Calculated properties

r2SCAN+rVV10 gives the etch step (*O)SiF3 + CF3(g) → *OCF3 + SiF3(g) (CF3• breaking the last Si-O back bond, from the O side; once the site has reacted with 1 HF) on amorphous SiO2 with 4.1 F per nm² (at a site where one Si atom starts bonded to F at 1.56, F at 1.56, F at 1.57, O at 1.60 Å, 1.45 nm² cell) (remark: not checked against measurements; includes a rearrangement after desorption; one patch of a glass that a learned potential made; one site of one small amorphous model; the surface is metastable, as it has a lower form) a ΔE_des of the gaseous product of -0.16 eV.
r2SCAN gives grain-boundary diffusion of Ti in the fcc Ir Σ5 (001) twist boundary (remark: this method missed its lab check) an energy penalty for substitutional occupancy by Ti relative to its most stable state there of 0.00 eV, an energy of substitutional Ti paired with an Ir-site vacancy, relative to the lowest-energy Ti state there of 1.21 eV and a ΔE of the Ti interstitial or interstitialcy vs. the most stable Ti configuration there of 2.60 eV.
HSE06-D3(BJ)//r2SCAN+rVV10 predicts that the etch step *Ga + *AsH + HF(g) + NH3(g) → *Ga-F + *AsH-H + NH3(g) (HF splitting its H-F bond over Ga and AsH, with NH3 as the proton's relay) on OH-on-Ga, H-on-As terminated GaAs(110) at one adsorbate per top atom (1.35 nm² surface cell) (remark: not checked against measurements; other bonds change too; the surface is metastable, as it has a lower form) has an energy barrier of the back reaction from the adsorbed products of 0.46 eV.
HSE06 gives O_i near the a-ZrO2/a-SiO2 interface (site in a-ZrO2 at 0.6 Å from interface no. 1, bound to 2 O in the +2 state and to 2 Si plus 1 Zr in the -2 state) (remark: one site in one model; the defect moves or rebonds away from this site; its depth differs with its charge) a total spin magnetisation in charge state -1 of 1 μ_B, a d_min of the O atom (bond to Si, q = -1) of 1.672 Å, an IAO charge on the oxygen atom (q = -1) of -0.88 e and a largest Hirshfeld-projected spin on any one atom, an O atom, charge state -1 of 0.76 μ_B.
G0W0@ωB97X-D3(BJ)//ωB97X-D3(BJ) predicts that gaseous AsPhCl2 (name: dichloro(phenyl)arsine) has an ionisation energy of occupied level 7, counted from the highest, degenerate levels grouped of 12.7 eV, an ionisation energy of occupied level 8, counted from the highest, degenerate levels grouped of 13.0 eV, an ionisation energy of occupied level 9, counted from the highest, degenerate levels grouped of 13.1 eV, an ionisation energy of occupied level 10, counted from the highest, degenerate levels grouped of 13.9 eV, an ionisation energy of occupied level 11, counted from the highest, degenerate levels grouped of 14.3 eV and an ionisation energy of occupied level 12, counted from the highest, degenerate levels grouped of 15.0 eV.
TASK predicts that an N vacancy with added H near the interface of Si3N4 on the polar faces of GaN (6.0 Å into the GaN from interface 2, the N face, (000-1), of GaN against Si3N4) (remark: one site in one model; a metastable level in HSE06; the same calculation in HSE06 missed its lab check) has an ε(+1/0) − E_VBM, GaN of 1.50 eV.
r2SCAN predicts that interstitial Mg in InAlP2 (P-4m2) has a Bader charge of the Mg atom in charge state +2 of 1.64 e.
r2SCAN+rVV10//rev-vdW-DF2 predicts that WO2Cl2 adsorbed at 4.0 N(CH3)2 nm⁻² precoverage on the Si-terminated tetragonal WSi2(112) surface (surface cell area 1.24 nm²) (remark: the same calculation in rev-vdW-DF2 missed its lab check on clean surfaces; the surface itself rearranges; the layer rearranges into a higher form than its reference, and a lower one may exist) has an adsorption energy ΔE_ads (exothermic negative) of -1.97 eV.